Simulation summary

gaseous VI3, name: vanadium triiodide by r²SCAN-D4//ωB97X-D3(BJ) (remark: not checked against measurements; probably a little low, as the bonds to iodine come out too short) => vertical electron affinity (VEA) 2.63 eV, E(neutral) − E(anion) at the anion's equilibrium geometry 3.27 eV
wurtzite AlN containing 33.3 at.% scandium relative to total cations, (0001) film, -3% epitaxial strain, one Al₃₂Sc₁₆N₄₈ SQS supercell, single-domain state by PBEsol (remark: not checked against measurements) => out-of-plane d33,f of a substrate-clamped film 5.77 pm/V
bimolecular oxidative-addition reaction between IrCl(CO)₃(g) and NH₃(g) producing IrH(NH₂)Cl(CO)₃(g) by r²SCAN-D4//ωB97X-D3(BJ) (remark: the same calculation in ωB97M-V missed its lab check on activation energies) => 298 K activation enthalpy for the singlet channel measured from the separated-reactant asymptote 149.2 kJ mol⁻¹
Al adatom on freestanding pristine 1H-WSe₂ monolayer, biaxially stretched by 6% by RPBE on r²SCAN+rVV10 geometries (remark: the same calculation in r2SCAN+rVV10 missed its lab check) => E_bind at the most favourable binding site, free-atom reference, positive when bound 1.63 eV, transition-state energy relative to the isolated atom, for passage through the sheet 0.11 eV
monoclinic HfO₂ (P2₁/c, No. 14), chromium dopant on a hafnium site (Cr_Hf), μ_tot(q = 0) = 2 μB, μ_tot(q = -1) = 3 μB by DD-r²SCAN (remark: such values missed their lab check) => classical (Franck-Condon) emission energy for radiative electron capture at charge 0 3.64 eV, vertical optical transition energy for electron ionization at q = -1 6.02 eV
Zn-decorated Σ5 (210)[001] symmetric tilt GB in face-centred cubic Ir, occupying Ir lattice sites, 6.05 solutes per nm² by LAK + Landauer transport (remark: the same calculation in r2SCAN missed its lab check on pure metals' clean boundaries; may not be converged) => solute contribution to the specific grain boundary resistance 0.599 fΩ m², RA product 1.08 fΩ m², 1 − T̄ (T̄ = mean electron transmission probability) 68.6 %, Landauer conductance per unit area 0.6333 ×10¹⁵ S/m²
H-covered Ge(110) surface, apart from the reacting sites, reaction Si3H8(g) → Si2H5* + SiH3* (dissociative adsorption) at two bonded surface atoms (bare Ge and bare Ge), surface cell area 1.36 nm² by rev-vdW-DF2//r²SCAN+rVV10 (remark: r2SCAN+rVV10 missed its lab check on barriers) => energy barrier measured from the adsorbed state 0.93 eV, TS energy vs. separated reactants 0.45 eV, reverse activation energy 2.02 eV, Ea,overall (largest energy increase from any state to a later one) 0.93 eV
gaseous InBr⁻, doublet, anion of: indium monobromide by ωB97X-D3(BJ) => zero-point energy EZP 0.010 eV, harmonic vibrational frequency 168 cm⁻¹